Within a mean-field microkinetic model on optB88-vdW//rev-vdW-DF2 (worse than guessing on published processes), thermal ALD of TiSi2 on Si/Ti-terminated C54-TiSi2(131) (axes a < b < c) from Ti(CH3)2Cp2, then Si2Cl6, then H2 (doses: 10 Pa for 2 s then 100 Pa for 10 s then 100 Pa for 10 s, with 5 s purges) (remark: this model missed its lab check; the model has no sink for the precursor's carbon, so any that stays limits growth; no growth of TiSi2, with solid TiC favoured; that may be false, as this functional puts deposition too far uphill; not yet steady) is found to have a net per-cycle Si growth at 300 °C of 0.046 atoms/nm² and a net per-cycle Ti growth at 300 °C of 0.052 atoms/nm². Within a mean-field microkinetic model on rev-vdW-DF2 (worse than guessing on published processes), thermal ALD of ZrSi2 on Si-terminated ZrSi2(021) (axes c < a < b) from Zr(N(CH3)2)3Cp, then Si2Cl6, then H2 (doses: 10 Pa for 2 s then 100 Pa for 10 s then 100 Pa for 10 s, with 5 s purges) (remark: this model missed its lab check; the model has no sink for the precursor's carbon, so any that stays limits growth; no growth of ZrSi2, with solid ZrN favoured; that may be false, as this functional puts deposition too far uphill) is found to have a net per-cycle Si growth at 100 °C of 0.00 atoms/nm², a net per-cycle Zr growth at 100 °C of 0.00 atoms/nm², a net per-cycle Si growth at 300 °C of 0.00 atoms/nm² and a net per-cycle Zr growth at 300 °C of 0.00 atoms/nm².